Simulation summary

When a V atom (in C6H18N3V; bonded to 3 N, and to Si of the surface) of the adsorbed product of the step Si-H* + V(NMe2)4 → Si-V(NMe2)3* + HNMe2 on Si(100)-(2×1) with the dangling bond of every dimer atom saturated by one H (coverage = 0.85/nm2) is calculated with HSE06 ΔSCF on r2SCAN+rVV10 geometries (remark: not checked against measurements; the product may have lower forms; about the mean of a spin-split line; less sure for a transition metal in a compound), the core-level V 2p3/2 binding-energy shift (relative to V bonded to O and 3 Cl in gaseous VOCl3) is -6.47 eV.